DFT results

Task: estimate the PET-MAD, by classical dynamics result for VReCo2B2 in Pmn21 (temperature: 1600).
Answer: average linear CTE (300–1600 K, MD with a universal MLIP) 8.8 10⁻⁶/K

Task: estimate the PET-MAD result for hexagonal OsTiP in P-62m (temperature: 1600).
Answer: average linear CTE (300–1600 K, MD with a universal MLIP) 10.8 10⁻⁶/K

Q: What does PET-OMat give for hexagonal NiVP in P-62m (temperature: 1600)?
A: The average linear CTE (300–1600 K, MD with a universal MLIP) is 14.1 10⁻⁶/K and the thermal expansion anisotropy (max − min over the cell axes) from 300 K to 1600 K in MD with a universal interatomic potential is 8.1 10⁻⁶/K.